Q: What does LAK on r2SCAN geometries give for a Zn atom (bonded to 5 O at 2.01 to 2.34 Å) in amorphous Ga-Zn oxide (Ga:Zn = 1:5) (defect-free, quenched sample 5) (remark: such values missed their lab check; a learned potential made the glass; the sign means little, as η is near 1)?
A: The C_Q(⁶⁷Zn) is 13.3 MHz.

Task: estimate the r2SCAN result for a Zn atom (bonded to 4 O; 3.91 Å from the defect) at an O vacancy (charge +2; the missing O was bonded to 2 Ga and 1 Zn; nearest metals Ga at 1.7 Å, Ga at 2.3 Å, Zn at 2.5 Å, Ga at 3.4 Å and Zn at 3.7 Å) in amorphous 2:3:1 indium-gallium-zinc oxide (remark: such values missed their lab check; a learned potential made the glass; includes a lasting rearrangement of the glass).
Answer: C_Q(⁶⁷Zn) 26.5 MHz and asymmetry parameter of the nuclear quadrupole interaction 0.86

Task: estimate the r2SCAN result for a Zn atom (bonded to 5 O; to 4 O without the defect; 2.76 Å from the defect) at interstitial H (charge -1; as a hydroxyl; nearest metals Zn at 2.0 Å, Zn at 2.3 Å, Zn at 2.5 Å, Zn at 2.5 Å and Zn at 2.8 Å) in amorphous In-Zn oxide (In:Zn = 1:5) (remark: such values missed their lab check; a learned potential made the glass; it may ionize in a larger cell; metals trap two of the electrons, and in HSE06 such forms are almost never as stable as charge +1).
Answer: C_Q(⁶⁷Zn) 17.0 MHz and asymmetry parameter of the nuclear quadrupole interaction 0.81

Q: What does LAK on r2SCAN geometries give for a Zn atom (bonded to 4 O and 1 H; to 4 O without the defect; 1.74 Å from the defect) at an O vacancy holding two H (charge 0; as two H on metals; the missing O was bonded to 3 Ga; nearest metals Ga at 1.8 Å, Ga at 2.1 Å, Ga at 2.2 Å, Ga at 3.1 Å and Zn at 3.4 Å) in amorphous Ga-Zn oxide (Ga:Zn = 5:1) (remark: such values missed their lab check; a learned potential made the glass)?
A: The C_Q(⁶⁷Zn) is 18.3 MHz.